Computed values

interstitial H in amorphous InGaZnO4 (cooled at 270 K/ps), mean over O sites bonded to 1 In + 1 Ga + 2 Zn by r2SCAN (remark: a learned potential made the glass; not checked against measurements) => energy relative to the average O site, charge +1 0.08 eV